First-principles data

tetragonal intermetallic Co2Pt2PdNi (space group P4mm)
functional: GGA-PBEsol
DOS within ~0.2 eV of E_F: 1.099 states/eV per atom
spin polarisation in the vicinity of the Fermi level: -59.95 %
highest spin moment of any atom: 1.891 Bohr magnetons
orbital magnetic moment of the most magnetic element: 0.084 Bohr magnetons

monoclinic K3Nb2S11 (potassium niobium sulfide) (space group C2/c)
functional: mTASK
remark: doubtful: the differences between the cells may be largely numerical noise or rounding
electron effective mass m*: 1.14 m_e

Ga2B3N5 (space group Cm), -1.5% biaxial strain in the (010) plane
functional: r2SCAN meta-GGA
hole conductivity effective mass (directional harmonic mean): 0.623 m_e
energy relative to the unstrained structure: 8.566 meV/atom
direction-averaged in-plane stress σ_ip (positive for tension): -11.41 GPa

tetragonal La2Pd3ZnSb4 (lanthanum palladium zinc antimonide) (space group P-4m2)
functional: MACE-MPA-0 (machine-learned potential)
ΔH_f: -0.79 eV per atom

trigonal MgCu7S5Se3 (space group P3m1), biaxial ε_∥ = +1.5%, (0001) plane
functional: r2SCAN meta-GGA
cell volume per atom: 19.2 Å³/atom

cubic Sr3WO6 (strontium tungsten oxide) (space group Fm-3m), at a pressure of 3 GPa
functional: PBE0@PBE
computed bandgap energy: 5.30 eV

CuAu-ordered CuInS2, +1.6% (001) biaxial strain, out-of-plane dimension fixed
functional: GGA-PBEsol
energy relative to the unstrained structure: 4.863 meV/atom
direction-averaged in-plane stress σ_ip (positive for tension): 2.448 GPa

cubic intermetallic TiCoPtAl (space group F-43m), +1.2% strain applied along the [001] axis
functional: GGA-PBEsol
orbital magnetic moment of the most magnetic element: 0.024 Bohr magnetons
energy relative to the unstrained structure: -0.270 meV/atom
uniaxial tensile stress (negative in compression): -0.714 GPa

orthorhombic IrSiP (space group Pmn21)
functional: HSEsol
computed bandgap energy: 0.45 eV

tetragonal Zr3Te2 (zirconium telluride) (space group I4/mmm)
functional: MS-PBEl
DOS within ~0.2 eV of E_F: 0.512 states/eV per atom

cubic intermetallic CaZn (space group Pm-3m)
functional: r2SCAN meta-GGA
DOS within ~0.2 eV of E_F: 0.621 states/eV per atom
average electron speed at the Fermi level: 6.993 10⁵ m/s
G_H: 24.81 GPa
polycrystalline Young's modulus (Hill): 60.76 GPa
C11: 58.31 GPa
C12: 25.94 GPa

cubic MoF6 (molybdenum fluoride) (space group Im-3m), at a pressure of 6 GPa
functional: HSE06+D3
computed bandgap energy: 6.16 eV

MgInAlTe4 (space group I-4)
functional: HSE06 hybrid DFT
computed bandgap energy: 2.26 eV

monoclinic GaAl6NP6 (space group Cm)
functional: GGA-PBEsol
hole conductivity effective mass (directional harmonic mean): 0.438 m_e

monoclinic Be4Mg2SeTe5 (space group Cm), at a pressure of 3 GPa
functional: r2SCAN meta-GGA
cell volume per atom: 23.8 Å³/atom

AlIn2GaP3Sb (space group Pm)
functional: B3LYP
computed minimum direct band gap: 1.511 eV

trigonal LaSnSbO6 (space group P-31c)
functional: r2SCAN meta-GGA
ΔH_f: -2.41 eV per atom

monoclinic Ag2ZnSiSe2Te2 (space group C2), +1% strain applied along the [100] axis
functional: GGA-PBEsol
remark: doubtful: the gap is so narrow that the bands may be inverted
hole conductivity effective mass (directional harmonic mean): 0.314 m_e

monoclinic C10H4F3NO2S (space group P21/c)
functional: optB88-vdW
remark: doubtful
hole conductivity effective mass (directional harmonic mean): 5.247 m_e

orthorhombic intermetallic Ta3Pd (space group Cmcm)
functional: GGA-PBEsol
DOS within ~0.2 eV of E_F: 0.857 states/eV per atom
G_H: 68.59 GPa
polycrystalline Young's modulus (Hill): 185.9 GPa
Poisson's ratio (Voigt–Reuss–Hill average): 0.355
v_L (polycrystal): 4.371 km/s
speed of sound (shear waves, polycrystal): 2.071 km/s

pyrite-type SiN2, -1.2% strain applied along the [001] axis
functional: r2SCAN meta-GGA
remark: doubtful
hole conductivity effective mass (directional harmonic mean): 0.710 m_e

orthorhombic intermetallic MgIr2Pb2 (space group Pmmn), same cell size and shape as MgIr2Sn2
functional: r2SCAN meta-GGA
DOS within ~0.2 eV of E_F: 0.392 states/eV per atom

Ti3In5 (space group Cmmm)
functional: GGA-PBEsol
computed bandgap energy: 0.00 eV

orthorhombic tridymite (SiO2) (space group C2221), -2% strain applied along the [100] axis
functional: MS-B86bl
electron effective mass m*: 0.56 m_e
experiment: SiO2 (amorphous): electron mass 0.5 m_e (film, tunnelling effective mass, thermally grown thin oxide, Fowler-Nordheim tunnelling)

trigonal VMoP2 (vanadium molybdenum phosphide) (space group P3m1)
functional: HSE06 hybrid DFT
remark: doubtful: it includes the strain energy of another functional's geometry
ΔH_f: -0.81 eV per atom

tetragonal V4GaB (vanadium gallium boride) (space group P4/mcc)
functional: rSCAN
DOS within ~0.4 eV of E_F: 0.633 states/eV per atom

UAu2 (space group P6/mmm)
functional: GGA-PBEsol
remark: not the ground state
net spin moment: 0.72 μ_B/atom

VIr2 (space group Cmcm)
functional: DFT-LDA
remark: doubtful: it includes the strain energy of another functional's geometry
ΔH_f: -0.43 eV per atom

rhombohedral HfGaS2 (hafnium gallium sulfide) (space group R-3m)
functional: MACE-MPA-0 (machine-learned potential)
bulk elastic modulus: 21 GPa

orthorhombic intermetallic Cd5Cu (space group Cmmm), at a pressure of 4 GPa
functional: r2SCAN meta-GGA
unit-cell parameter a: 4.216 Å
lattice parameter b: 12.50 Å
cell length c: 4.234 Å
mass density: 9.313 g/cc
average nearest-neighbor distance: 2.907 Å
distance from copper to the closest atom in its first coordination shell: 2.909 Å

orthorhombic H4Hg2N2BrCl (space group Pmm2), biaxial ε_∥ = -1.2%, (001) plane
functional: HSE06 hybrid DFT
electron effective mass m*: 0.49 m_e

TaW3Se8 (space group Imm2)
functional: r2SCAN+rVV10
DOS within ~0.4 eV of E_F: 0.255 states/eV per atom